* La2SnBi [Cmcm]: r2SCAN+rVV10 bulk modulus 55 GPa
* ZnRhF7 [Imma]: r2SCAN field gradient Vzz (Zn) -7.74 ×10²¹ V/m², field gradient's asymmetry (Zn) 0.02, quadrupole coupling size (Zn) 22.8 MHz, highest NQR line (Zn) 6.85 MHz, field gradient Vzz (Rh) 14.4 ×10²¹ V/m², field gradient's asymmetry (Rh) 0.05
* Mg3Ga [Pm-3m]: r2SCAN bulk modulus 47 GPa
* Y2P4O13 [C222_1]: r2SCAN+SOC valence spin splitting 0.00 meV, conduction spin splitting 0.00 meV
* Zn2SnGeP4 [I-4]: r2SCAN elastic constant (C16) -0.5 GPa
* Ti2NiAl [P4/mmm]: r2SCAN states at the Fermi level per eV per atom of its element (Ti 3d) 0.78, states at the Fermi level per eV per atom of its element (Ni 3d) 0.51, states at the Fermi level per eV per atom of its element (Al 3p) 0.12
* TaGaAs [P4/nmm]: r2SCAN elastic constant (C11) 240 GPa, elastic constant (C12) 134 GPa, elastic constant (C13) 81.1 GPa, elastic constant (C33) 311 GPa, elastic constant (C44) 81.8 GPa, elastic constant (C66) 148 GPa
* Ti2Ta2NbC5 [R3m]: r2SCAN volume 10.8 Å³ per atom